At the SevenNet-0 (machine-learned potential) level, a neutral Co vacancy in Mn2CoCuSb2 (R3m) (24-atom cell, from the pure elements) shows a formation energy of 0.62 eV.
According to PBEsol, N at the O position (N_O) (site 2 of 3) in orthorhombic TiSi3O8 (Immm) (1 in every 24 substituted) has a length of lattice vector a of 5.546 Å, a b-axis lattice constant of 6.053 Å, a cell length c of 6.179 Å, a mean dopant–neighbour distance over the 3 closest atoms of 1.862 Å and a ΔV/V (per-atom volumes) of 0.686 %.
At the PBE+D3(BJ) level, orthorhombic Al4B4P5N3 (Imm2) shows a nearest-neighbor distance averaged over P atoms of 2.071 Å.
At the PET-OMat-S (machine-learned potential) level, the (0001) surface of Ni3Sn (P63/mmc) (8.4 Å film) shows a surface formation energy of 1.40 J/m².
According to PBEsol, orthorhombic Al2InSb3 (100) (Imm2) (6.7 Å slab) has a workfunction of 4.85 eV.
According to PBEsol+D3, the (111) surface of alpha-Sn (Fd-3m) (11.3 Å film, hydrogen-capped) has a CBM depth below vacuum of 4.30 eV.
At the r2SCAN+SOC level, Y at the Na position (Y_Na) in cubic Th3Na (Pm-3m) (1 in every 8 substituted) (remark: doubtful: it includes the strain energy of another functional's geometry) shows a substitutional energy of -1.49 eV.
According to HSE06@PBE, orthorhombic Al2YLuO6 (Imm2) has a computed maximum gap around the Fermi energy of 6.348 eV and a computed energy of the lowest unoccupied state relative to the highest occupied state of 6.348 eV.
At the PBE level, orthorhombic ordered Si1.5Ge0.5C (100) (Imm2) (9.6 Å slab) shows a computed bandgap energy of 0.56 eV.
According to HSE06@PBE, a free-standing 2D crystal of monoclinic BiSbSeTe2 (P21/m) (3 monolayers) has a CBM depth below vacuum of 4.37 eV.
According to LDA, O at the N position (O_N) (site 2 of 2) in beta-Si3N4 (1 in every 16 substituted) (remark: doubtful: it includes the strain energy of another functional's geometry) has a substitutional energy of 1.24 eV.
According to PBE, the (100) surface of Ga3As2Sb (Imm2) (6.2 Å film) (remark: doubtful: it includes the strain energy of another functional's geometry) has a surface formation energy of 0.55 J/m².
At the PBEsol level, a (111) film of Ag3Zn (about 9 Å thick, with Sn for the outermost Ag) (remark: doubtful) shows a density of states N(E) averaged over approximately EF ± 0.2 eV of 0.299 states/eV per atom.
According to PBE, tetragonal AuCoMoTi (P4mm) has a density of states N(E) averaged over approximately EF ± 0.2 eV of 1.019 states/eV per atom and a ⟨vF⟩ of 2.637 10⁵ m/s.
At the PBE level, Ga substituting for Al (next to 8 Al, 1 Nb and 3 Ti) in TiNbAl6 (C2/m) (1 in 18) (remark: doubtful: it includes the strain energy of another functional's geometry) shows a substitutional energy of 0.10 eV.
At the revPBE+D3 level, zincblende CdTe (110) (13.6 Å slab) (remark: doubtful: it includes the strain energy of another functional's geometry) shows a surface formation energy of 0.41 J/m².
According to PET-OMat-S (machine-learned potential), Al at the Si position (Al_Si) in tetragonal Zn2SiGeAs4 (I-4) (1 in every 4 substituted) has a substitutional energy of -0.44 eV.
According to r2SCAN+SOC, a free-standing 2D crystal of MoSeTe has a computed energy of the lowest unoccupied state relative to the highest occupied state of 0.159 eV.
At the PBEsol level, a (100) slab of WGeSi (thickness of about 8 Å, with substitution of the outermost Ge by V) shows a mean nearest-neighbour distance of 2.572 Å, a distance between the outermost atomic planes of 6.540 Å and a distance from a substituted site to the nearest host atom in the film of 2.598 Å.
According to optB88-vdW, a neutral Ge monovacancy (V_Ge) in monoclinic ordered Si0.875Ge0.125 (Cm) (Si-rich limit, 32-atom supercell) (remark: doubtful: it includes the strain energy of another functional's geometry) has a formation energy of 3.31 eV.
At the RPBE level, a neutral Ca monovacancy (V_Ca) in tetragonal Co2CaAs2 (I4/mmm) (supercell size: 25 atoms, reference: pure elements) (remark: doubtful: it includes the strain energy of another functional's geometry) shows a formation energy of 2.70 eV.
At the PBEsol level, As at the N position (As_N) in zincblende GaN (1 in every 27 substituted) shows a substitutional energy of 3.39 eV.
At the PBE level, rocksalt AgCl (001) (11.2 Å slab) shows a CBM depth below vacuum of 4.50 eV. Measurements on AgCl (Fm-3m) find an electron affinity of 3 eV.
At the MACE-MPA-0 (machine-learned potential) level, tetragonal PbCaSr2O (P4/mmm) shows an elastic Debye temperature θD of 276.8 K.
At the PBEsol level, Ca substituting for Sc (site 2 of 2) in Sc2AlGaO6 (R3) (1 in 8) shows a length of lattice vector a of 5.152 Å, a cell length c of 13.42 Å, a mean dopant–neighbour distance over the 6 closest atoms of 2.302 Å and a ΔV/V (per-atom volumes) of 0.791 %.
At the PBEsol level, Ni at the Cu position (Ni_Cu) in trigonal Al3CuPt (P3m1) (1 in every 6 substituted) shows a substitutional energy of -1.08 eV.
At the LAK level, orthorhombic Al5P2As2Sb (010) (Imm2) (4.0 Å slab) shows a computed smallest valence-to-conduction band gap at the same k-point of 1.794 eV.
At the LDA level, β-Co shows a net magnetic moment μ of 1.61 Bohr magnetons per atom. In experiments on it, the saturation moment per atom is 1.7 μB (close-packed cubic).
At the rev-vdW-DF2 level, a neutral W-on-Te antisite defect (W_Te) (site 1 of 4) in trigonal MoWSeSTe2 (P3m1) (supercell size: 36 atoms, reference: pure elements) shows a formation energy of 4.38 eV.
According to optB86b-vdW, Zn8Se2Te3S3 (Pm) has an electron band mass of 0.10 m_0.
According to PET-OMAD-S (machine-learned potential), monoclinic AuPt3 (C2/c) has a cell volume per atom of 15.5 Å^3/atom.
At the r2SCAN+D3(BJ)-ATM level, a free-standing 2D crystal of rhombohedral WSTe (R3m) (1-layer-thick film) (remark: doubtful) shows a CBM depth below vacuum of 4.55 eV.